When MoF6 adsorbed on a full inhibitor layer of pyridine (bound by pyridine → C5H4N* + ½ H2; 4.5 per nm²), less one molecule per cell, on bare TiN(100) (1.78 nm² cell) is calculated with r²SCAN+rVV10 (remark: it binds more strongly between the inhibitors; its electronic state is in doubt; the adsorbed precursor is ionized, so this holds only at about one per cell), the shortest F–H distance between the molecule and an inhibitor (F in the molecule, H in the inhibitor) is 2.11 Å.
We ran r²SCAN+rVV10 on MoF6 adsorbed on a full inhibitor layer of butylphosphonic acid (bound by BuPO3H2 + OH* → PC4H10O3* + H2O; 5.4 per nm²), less one molecule per cell, on amorphous Al<sub>2</sub>O<sub>3</sub> surface with an OH density of 7.2 nm⁻² (1.11 nm² supercell) (remark: one patch of a glass that a learned potential made; the reference layer relaxed to a lower form; the slab has a lower form) and found that its shortest F–H distance between the molecule and an inhibitor (F in the molecule, H in the inhibitor) is 2.23 Å, its height of the precursor's Mo relative to the undisturbed layer's topmost non-H atom is -2.2 Å and its adsorbate net charge from Bader analysis is -0.08 e.
We ran r²SCAN+rVV10 on MoF6 adsorbed on a full inhibitor layer of trimethoxy(propyl)silane (bound by Si(nPr)(OMe)3 → SiC5H13O2* + CH2O* + ½ H2; 2.0 per nm²) on bare W(110) (1.48 nm² cell) (remark: the adsorbed precursor is ionized, so this holds only at about one per cell) and found that its shortest F–H distance between the molecule and an inhibitor (F in the molecule, H in the inhibitor) is 2.00 Å, its height of the precursor's Mo relative to the undisturbed layer's topmost non-H atom is -0.4 Å and its adsorbate net charge from Bader analysis is -0.98 e.